Simulation summary

Calculations on Pb₄BaTe₅ (Immm) with PBEsol yield a V/N of 35.1 A^3/atom. With HSE06, we obtain for the (010) surface of Ag2Cr2SiS6 (C2/m) (5.1 Å film) (remark: not the ground state) a net magnetic moment μ of 0.55 Bohr magnetons per atom. With PBEsol, we obtain for a film, in (112̄0) orientation, of aluminum diboride (AlB₂) (t ≈ 8 Å, outermost Al atoms replaced with Sc) an average DOS within approximately ±0.2 eV of the Fermi level of 0.249 states/eV per atom. Calculations on Zn₄PtHf₅(1 0 1) surface (P4/mmm) (6.5 Å thin film) with PET-OMat-S (machine-learned potential) yield a surface formation energy of 1.58 J/m2.